Computed values

gas-phase dissociation GeH2(NHMe2)⁺ → GeH2 + HNMe2⁺ by ωB97M-V//ωB97X-D3(BJ) (remark: not checked against measurements) => reaction energy for dissociation at 0 K 2.26 eV
gas-phase reaction La(OH)2⁻ → La(OH) + OH⁻ by ωB97M-V//ωB97X-D3(BJ) (remark: not checked against measurements) => reaction energy for dissociation at 0 K 4.00 eV
the gas-phase dissociation CH2SH⁺ → HSCH⁺ + H, parent molecule: sulfanylmethyl radical by ωB97M-V//ωB97X-D3(BJ) (remark: not checked against measurements) => reaction energy for dissociation at 0 K 4.87 eV
gas-phase dissociation InMe(SiH3)⁻ → InMe⁻ + SiH3 by ωB97M-V//ωB97X-D3(BJ) (remark: not checked against measurements) => reaction energy for dissociation at 0 K 2.65 eV
TeI⁺ → I⁺ + Te (gas phase) by ωB97M-V//ωB97X-D3(BJ) (remark: not checked against measurements) => reaction energy for dissociation at 0 K 3.54 eV
gas-phase dissociation MoO2MeCl⁺ (rearranged) → Mo(O)MeCl + O⁺ by ωB97M-V//ωB97X-D3(BJ) (remark: not checked against measurements) => reaction energy for dissociation at 0 K 10.66 eV
CO⁺ formation by elimination of neutral Rh(N2) from gas-phase Rh(CO)(N2)⁺ by ωB97M-V//ωB97X-D3(BJ) (remark: not checked against measurements) => reaction energy for dissociation at 0 K 8.60 eV
gas-phase dissociation GeH(NMe2)⁻ → Ge(NMe2)⁻ + H by ωB97M-V//ωB97X-D3(BJ) (remark: not checked against measurements; a ground state's spin is unsure) => reaction energy for dissociation at 0 K 2.90 eV
gas-phase dissociation HfCp2(OMe)2⁺ → HfCp(OMe)2⁺ + Cp by ωB97M-V//ωB97X-D3(BJ) (remark: not checked against measurements) => reaction energy for dissociation at 0 K 1.69 eV
gas-phase dissociation BH2(tBu)⁺ (rearranged) → BH2⁺ + tBu by ωB97M-V//ωB97X-D3(BJ) (remark: not checked against measurements) => reaction energy for dissociation at 0 K 3.17 eV
reaction AlF(NH2)2⁺(g) → Al(NH2)2(g) + F⁺(g) by ωB97M-V//ωB97X-D3(BJ) (remark: not checked against measurements) => reaction energy for dissociation at 0 K 14.83 eV
unimolecular decomposition of the free RuCl3Br cation to Cl + RuCl2Br⁺ by ωB97M-V//ωB97X-D3(BJ) (remark: not checked against measurements; a ground state's spin is unsure) => reaction energy for dissociation at 0 K 2.31 eV
gas-phase dissociation MgCp2⁻ → MgCp + Cp⁻ by ωB97M-V//ωB97X-D3(BJ) (remark: not checked against measurements; the ion is at best metastable) => reaction energy for dissociation at 0 K 1.32 eV
gas-phase dissociation Ta(NEt)F3⁺ → TaF3⁺ + NEt by ωB97M-V//ωB97X-D3(BJ) (remark: not checked against measurements) => reaction energy for dissociation at 0 K 4.65 eV
loss of O⁻ from gaseous MoOF3⁻ to give MoF3 by ωB97M-V//ωB97X-D3(BJ) (remark: not checked against measurements) => reaction energy for dissociation at 0 K 6.71 eV
GeClI⁻ + Cl dissociation channel of isolated GeCl2I⁻ by ωB97M-V//ωB97X-D3(BJ) (remark: not checked against measurements) => reaction energy for dissociation at 0 K 4.23 eV
loss of neutral Ag from gas-phase Ag(C2H4)⁺ to give C2H4⁺ by ωB97M-V//ωB97X-D3(BJ) (remark: not checked against measurements) => reaction energy for dissociation at 0 K 4.46 eV
the gas-phase dissociation HNSi⁺ → SiN⁺ + H, parent molecule: iminosilylene by ωB97M-V//ωB97X-D3(BJ) (remark: not checked against measurements) => reaction energy for dissociation at 0 K 5.19 eV
the gas-phase dissociation EtPO3H2⁺ → CH3CH2PO2OH + H⁺, parent molecule: ethylphosphonic acid by ωB97M-V//ωB97X-D3(BJ) (remark: not checked against measurements) => reaction energy for dissociation at 0 K 8.28 eV
OH⁺ formation by elimination of neutral PH2 from gas-phase PH2(OH)⁺ by ωB97M-V//ωB97X-D3(BJ) (remark: not checked against measurements) => reaction energy for dissociation at 0 K 7.61 eV
reaction MoSF4⁺(g, rearranged) → MoSF3⁺(g) + F(g) by ωB97M-V//ωB97X-D3(BJ) (remark: not checked against measurements; unsure, as CCSD(T) disagrees) => reaction energy for dissociation at 0 K 2.13 eV
unimolecular decomposition of isolated Ti(NH2)⁻ to NH2⁻ and atomic Ti by ωB97M-V//ωB97X-D3(BJ) (remark: not checked against measurements; a ground state's spin is unsure) => reaction energy for dissociation at 0 K 3.32 eV
reaction TaH2Cl3⁺(g, rearranged) → TaH2Cl2⁺(g) + Cl(g) by ωB97M-V//ωB97X-D3(BJ) (remark: not checked against measurements) => reaction energy for dissociation at 0 K 3.40 eV
gas-phase F atom loss from SnF⁺ to form Sn⁺ by ωB97M-V//ωB97X-D3(BJ) (remark: not checked against measurements) => reaction energy for dissociation at 0 K 4.74 eV
the gas-phase dissociation TaCl2Br2⁻ → TaCl2Br + Br⁻ by ωB97M-V//ωB97X-D3(BJ) (remark: not checked against measurements; a ground state's spin is unsure) => reaction energy for dissociation at 0 K 2.55 eV
gas-phase dissociation MoO2Cl(OtBu)⁺ → MoO2Cl⁺ + OtBu by ωB97M-V//ωB97X-D3(BJ) (remark: not checked against measurements) => reaction energy for dissociation at 0 K 3.65 eV
the gas-phase dissociation MoO2Cl(OH)⁻ → MoOCl(OH) + O⁻ by ωB97M-V//ωB97X-D3(BJ) (remark: not checked against measurements; unsure, as CCSD(T) disagrees) => reaction energy for dissociation at 0 K 6.74 eV
InBr⁻ + O dissociation channel of isolated InOBr⁻ by ωB97M-V//ωB97X-D3(BJ) (remark: not checked against measurements) => reaction energy for dissociation at 0 K 3.73 eV
gas-phase dissociation HfCl(NMe2)3⁻ → Hf(NMe2)3⁻ + Cl by ωB97M-V//ωB97X-D3(BJ) (remark: not checked against measurements; the ion is at best metastable; a dipole-bound anion wouldn't show in this basis) => reaction energy for dissociation at 0 K 5.19 eV
RuO2F⁻ + F dissociation channel of isolated RuO2F2⁻ by ωB97M-V//ωB97X-D3(BJ) (remark: not checked against measurements) => reaction energy for dissociation at 0 K 3.41 eV
gas-phase dissociation SiMe3(CH2tBu)⁺ → SiMe3 + CH2tBu⁺ (rearranged) by ωB97M-V//ωB97X-D3(BJ) (remark: not checked against measurements) => reaction energy for dissociation at 0 K 1.52 eV
loss of F⁻ from gaseous CuF⁻ leaving a neutral Cu atom by ωB97M-V//ωB97X-D3(BJ) (remark: not checked against measurements) => reaction energy for dissociation at 0 K 2.07 eV